First-principles data

r2SCAN+rVV10 run on L12 ScRh3(100) covered by tetragonal Sn(100) finished: work of separation = 3.69 J/m², shortest distance across = 2.59 Å, contact potential = -0.875 eV
r2SCAN+rVV10 run on tetragonal Cs2HgO2(001) covered by cubic HfN(100) (remark: this method failed a lab check: work of separation) finished: work of separation = 2.44 J/m²
r2SCAN+rVV10 run on cubic La2O3(110) covered by rhombohedral Sb(0001) (remark: this method failed a lab check: work of separation) finished: work of separation = 0.488 J/m²
r2SCAN+rVV10 run on tetragonal BaZrN2(001) covered by bcc V(110), coincidence cell 2 (remark: this method failed a lab check: work of separation) finished: work of separation = 1.18 J/m²